Computed values

formula  case  functional  remark  result
silicon dangling bond with two Si neighbors and one O neighbor, near the interface between Si(001) and HfSiO4  0.6 Å into the Si from interface 2, the lower (001) face of Si against HfSiO4, total charge 0, reaction: Si-H + H2O → Si-OH + H2  RPBE  one path at one site in one model; not checked against measurements  EIS − [E(neutral passivated site) + E(H2O, gas)] 0.14 eV; transition-state energy relative to the isolated neutral passivated site and gas-phase H2O 1.64 eV; final-state energy minus the summed energies of the separate neutral passivated site and gas-phase H2O molecule 0.17 eV
near-interface Si dangling bond with one Si–Si and two Si–O back bonds in a stack of SiO2 on Si0.75Ge0.25(110) coherently strained to Si  1.4 Å into the amorphous SiO2 from interface 1, total charge 0, reaction: Si-Cl + H2O → Si-OH + HCl  r²SCAN  one path at one site in one model; not checked against measurements  EIS − [E(neutral passivated site) + E(H2O, gas)] -0.27 eV; final-state energy minus the summed energies of the separate neutral passivated site and gas-phase H2O molecule -0.30 eV
SiO2 on Si(001)  Si dangling bond (backed by three Si, a centre of the Pb family) near the interface, 0.9 Å into the Si from interface 1, total charge 0, reaction: Si-H + H2O → Si-OH + H2  r²SCAN  one path at one site in one model; the reactants have a lower arrangement; not checked against measurements  EIS − [E(neutral passivated site) + E(H2O, gas)] 0.18 eV
dangling orbital on arsenic coordinated by two Ga and one Al in the vicinity of the interface that Al2O3 forms with the As-terminated (001) surface of GaAs  1.0 Å into the GaAs from interface 2, the lower As-terminated (001) face of GaAs against Al2O3, total charge 0, reaction: As-H + H2O → As-OH + H2  HSE06  one path at one site in one model; not checked against measurements  EIS − [E(neutral passivated site) + E(H2O, gas)] 0.17 eV; final-state energy minus the summed energies of the separate neutral passivated site and gas-phase H2O molecule 0.00 eV